Substitutional Zn on the Si site in beta-trisilicon tetranitride (charge -1, spin 1/2, about Cs symmetry, nucleus: N with 3 Si at 1.72 to 1.74 Å, 2.77 Å from the atom with the most spin, mean of 2 alike) was studied in HSE06 hybrid DFT, where its N<sub>p</sub>↑ − N<sub>p</sub>↓ in the atom's PAW sphere equals 0.013 electrons.

Within HSE06 hybrid DFT, a pair made of substitutional Mg on the Si site and a vacancy on the O sublattice in quartz (silicon(IV) oxide) (space group P3<sub>2</sub>21, No. 154) (charge +1, spin 1/2, about C1 symmetry, nucleus: O with 1 Si at 1.67 Å and 1 Mg at 1.96 Å, with the most spin) (remark: HSE06, which gave the structure, may spread the hole too far) is found to have a N<sub>p</sub>↑ − N<sub>p</sub>↓ in the atom's PAW sphere of 0.665 electrons.

Within HSE06 hybrid DFT, a pair made of substitutional Al on the Ga site and a native N interstitial in wurtzite gallium mononitride (charge +1, spin 1, about Cs symmetry, nucleus: N with 1 N at 1.26 Å, 1 Al at 1.90 Å and 1 Ga at 1.98 Å, part of the defect, 1.26 Å from the atom with the most spin) is found to have a N<sub>p</sub>↑ − N<sub>p</sub>↓ in the atom's PAW sphere of 0.540 electrons.

Substitutional C on the O site in baddeleyite (zirconium oxide) (charge +2, spin 1, on the O site with 3 Zr at a mean 2.09 Å, about C1 symmetry, nucleus: O with 3 Zr at 2.04 to 2.14 Å, 2.71 Å from the atom with the most spin) was studied in HSE06 hybrid DFT (remark: this charge is never the stable one; the ground state is unsure), where its N<sub>p</sub>↑ − N<sub>p</sub>↓ in the atom's PAW sphere equals 0.037 electrons.

Within HSE06 hybrid DFT, substitutional Cu on the Hf site in monoclinic hafnium dioxide (space group P2<sub>1</sub>/c, No. 14) (charge -1, spin 1, about C1 symmetry, nucleus: O with 1 Cu at 1.95 Å and 2 Hf at 2.05 to 2.06 Å, 1.95 Å from the atom with the most spin) (remark: the ground state is unsure) is found to have a N<sub>p</sub>↑ − N<sub>p</sub>↓ in the atom's PAW sphere of 0.254 electrons.

Within HSE06 hybrid DFT, an oxygen–titanium divacancy in anatase (titanium(IV) oxide) (charge -1, spin 1/2, about Cs symmetry, nucleus: O with 2 Ti at 1.98 Å, with the most spin) (remark: this charge is never the stable one) is found to have a N<sub>p</sub>↑ − N<sub>p</sub>↓ in the atom's PAW sphere of 0.710 electrons.

Substitutional B on the Si site in Si<sub>2</sub>N<sub>2</sub>O (disilicon dinitride oxide) (space group Cmc2<sub>1</sub>, No. 36) (charge 0, spin 1/2, about C1 symmetry, nucleus: N with 1 B at 1.56 Å and 2 Si at 1.72 Å, 2.6 Å from the atom with the most spin) was studied in HSE06 hybrid DFT, where its N<sub>p</sub>↑ − N<sub>p</sub>↓ in the atom's PAW sphere equals 0.033 electrons.

A pair made of substitutional C on the Al site and interstitial H in α-aluminium oxide (space group R-3c, No. 167) (charge +1, spin 1/2, about C1 symmetry, nucleus: O with 1 C at 1.40 Å and 1 Al at 1.99 Å, 1.4 Å from the atom with the most spin) was studied in HSE06 hybrid DFT (remark: this charge is never the stable one), where its N<sub>p</sub>↑ − N<sub>p</sub>↓ in the atom's PAW sphere equals 0.038 electrons.

N on O's site in HfSiO4 (space group I41/amd) (charge +2, spin 1/2, about C1 symmetry, nucleus: N with 1 O at 1.41 Å, 1 Si at 1.84 Å and 1 Hf at 2.19 Å, part of the defect and with the most spin) was studied in HSE06 hybrid DFT (remark: a lower, rearranged state exists), where its N<sub>p</sub>↑ − N<sub>p</sub>↓ in the atom's PAW sphere equals 0.550 electrons.

La on Zr's site in HfZrO4 (space group Pc) (polar orthorhombic phase, Hf and Zr in alternate (001) planes, charge 0, spin 1/2, about C1 symmetry, nucleus: O with 1 Zr at 2.12 Å, 2 Hf at 2.13 to 2.24 Å and 1 La at 2.44 Å, 4.67 Å from the atom with the most spin) was studied in HSE06 hybrid DFT (remark: a lower, rearranged state exists), where its N<sub>p</sub>↑ − N<sub>p</sub>↓ in the atom's PAW sphere equals 0.014 electrons.

Within HSE06 hybrid DFT, substitutional Se on the O site in InGaZnO<sub>4</sub> (indium gallium zinc oxide) (space group P2/m, No. 10) (Ga and Zn ordered in rows, charge +3, spin 1/2, on the O site with 1 Ga and 3 In at a mean 2.15 Å, about C1 symmetry, nucleus: O with 1 Se at 1.84 Å, 1 Ga at 1.93 Å and 1 Zn at 2.11 Å, 1.84 Å from the atom with the most spin) (remark: this charge is never the stable one) is found to have a N<sub>p</sub>↑ − N<sub>p</sub>↓ in the atom's PAW sphere of 0.025 electrons.

Substitutional Mg on the Ga site in beta-gallia (charge +1, spin 1, on the Ga site with 6 O at a mean 2.00 Å, about C1 symmetry, nucleus: O with 2 Ga at 1.92 to 2.09 Å and 1 Mg at 2.15 Å, with the most spin) was studied in HSE06 hybrid DFT, where its N<sub>p</sub>↑ − N<sub>p</sub>↓ in the atom's PAW sphere equals 0.700 electrons.

Within HSE06 hybrid DFT, P on Al's site in wurtzite AlN (space group P63mc) (charge -3, spin 1/2, about C1 symmetry, nucleus: N with 3 Al at 1.79 to 1.80 Å, 2.65 Å from the atom with the most spin) (remark: this charge is never the stable one) is found to have a N<sub>p</sub>↑ − N<sub>p</sub>↓ in the atom's PAW sphere of 0.091 electrons.